Computed values

r²SCAN+D3(BJ) gives substitutional As on the Se site (AsSe) (3-fold site) in antimonselite (diantimony triselenide) (site fraction 1/24) a unit-cell edge length a of 12.13 angstrom, a unit-cell edge length b of 3.974 angstrom, a c-axis lattice parameter of 11.44 angstrom, an average of the 3 shortest interatomic distances from the doping site of 2.695 angstrom and a volume change per atom of -0.454 %. PBE+D3(BJ) predicts that substitutional As on the Te site (AsTe) (site 4 of 6) in BiSbGa2Te6 in P1, No. 1 (site fraction 1/18) has a unit-cell edge length a of 4.193 angstrom, a unit-cell edge length b of 7.038 angstrom, a c-axis lattice parameter of 10.94 angstrom, an average of the 3 shortest interatomic distances from the doping site of 2.582 angstrom and a volume change per atom of -2.692 %. DFT (PBE) gives ZrHfSi2O8 in I-4m2, No. 119 a unit-cell edge length a of 6.666 angstrom and a c-axis lattice parameter of 6.030 angstrom. DFT (PBE) gives Au substituting for Pd in Hf2PdAl3 in R-3m (1 in 4) a unit-cell edge length a of 5.321 angstrom, a c-axis lattice parameter of 12.67 angstrom, an average of the 6 shortest interatomic distances from the doping site of 2.651 angstrom and a volume change per atom of 0.508 %. DFT (PBEsol) predicts that substitutional Mn on the Co site (MnCo) in NiCoSi4 in P4/mmm, No. 123 (site fraction 1/4) has a unit-cell edge length a of 3.780 angstrom, a c-axis lattice parameter of 5.346 angstrom, an average of the 8 shortest interatomic distances from the doping site of 2.301 angstrom and a volume change per atom of 0.698 %. PBE+D3(BJ) predicts that In2TeSe in R3m, No. 160 has a unit-cell edge length a of 4.176 angstrom, a c-axis lattice parameter of 25.35 angstrom, a mass per unit volume of 5.676 g/cc, an average nearest-neighbor distance of 2.748 angstrom and an average interlayer spacing of 8.450 angstrom. PBE+D3(BJ) gives Br substituting for Te (site 3 of 5) in Sb4STe5 in P1 (1 in 15) a unit-cell edge length a of 4.251 angstrom, a unit-cell edge length b of 7.310 angstrom, a c-axis lattice parameter of 10.08 angstrom, an average of the 3 shortest interatomic distances from the doping site of 3.043 angstrom and a volume change per atom of 0.214 %. DFT (PBE) predicts that Zn2Mg3O5 in I4/mmm, No. 139 has a unit-cell edge length a of 3.031 angstrom, a c-axis lattice parameter of 21.44 angstrom, a mass per unit volume of 4.783 g/cc, an average nearest-neighbor distance of 2.126 angstrom and a minimum nearest-neighbour distance of 2.109 angstrom. DFT (PBE) predicts that substitutional La on the Zr site (LaZr) (site 1 of 2) in ZrSiC2 in P3m1, No. 156 (site fraction 1/8) has a unit-cell edge length a of 3.355 angstrom, a c-axis lattice parameter of 11.31 angstrom, an average of the 4 shortest interatomic distances from the doping site of 2.363 angstrom and a volume change per atom of 2.321 %. DFT (PBEsol) gives ZnCd2MgTe4 in I-4, No. 82 a unit-cell edge length a of 6.368 angstrom, a c-axis lattice parameter of 12.76 angstrom, a mass per unit volume of 5.297 g/cc, an average nearest-neighbor distance of 2.699 angstrom and an average distance d_avg from Te to the 4 nearest atoms of 2.760 angstrom. DFT-LDA gives GaInS3 in R3c, No. 161 a unit-cell edge length a of 6.309 angstrom, a c-axis lattice parameter of 16.88 angstrom, a mass per unit volume of 4.808 g/cc, an average nearest-neighbor distance of 2.410 angstrom and an average distance d_avg from In to the 6 nearest atoms of 2.584 angstrom. DFT (PBE) gives indium sesquitelluride (In2Te3) in Imm2, No. 44 a unit-cell edge length a of 4.459 angstrom, a unit-cell edge length b of 13.39 angstrom, a c-axis lattice parameter of 6.382 angstrom, a mass per unit volume of 5.337 g/cc, an average nearest-neighbor distance of 2.810 angstrom and an average distance d_avg from Te to the 2 nearest atoms of 2.845 angstrom. In experiments on In2Te3 (sphalerite, F-43m), the density is 5.8 g/cm³ (high-temperature form). DFT (PBE) predicts that substitutional Cr on the vanadium site (Cr_{V}) in β-divanadium hydride in C2/m, No. 12 (site fraction 1/24) has a unit-cell edge length a of 4.414 angstrom, a unit-cell edge length b of 2.962 angstrom, a c-axis lattice parameter of 4.439 angstrom, an average distance from the dopant site to its nearest neighbor of 1.756 angstrom and a volume change per atom of -0.369 %. DFT-LDA gives Sc2AgAl in Fm-3m a unit-cell edge length a of 6.704 angstrom, a mass per unit volume of 4.955 g/cc, an average nearest-neighbor distance of 2.903 angstrom and an average distance d_avg from Ag to the 8 nearest atoms of 2.903 angstrom. DFT (PBEsol) predicts that TiZrHfN3 in P3m1, No. 156 (biaxially strained by +3% in the (0001) plane) has a unit-cell edge length a of 3.230 angstrom and a c-axis lattice parameter of 7.461 angstrom. r²SCAN+rVV10 gives substitutional As on the S site (AsS) in Cd2SSe in P4/nmm, No. 129 (site fraction 1/8) a unit-cell edge length a of 3.931 angstrom, a c-axis lattice parameter of 11.12 angstrom, an average of the 6 shortest interatomic distances from the doping site of 2.776 angstrom and a volume change per atom of 0.615 %.